Simulation summary

Compound  Symmetry  System  Method  γ_surf [J m⁻²]
B2 AlNi  Pm-3m, #221  (110)-oriented surface, film 10.2 angstroms in thickness  SevenNet-l3i5 (machine-learned potential)  1.50